Calculated properties

crystal  symmetry  theory  volume [Å³ per atom]
NaNi2AlSe4  I-42m  DFT (PBEsol)  20.5
Sn₂InCu₄Sb  Pmm2  DFT (r2SCAN)  18.2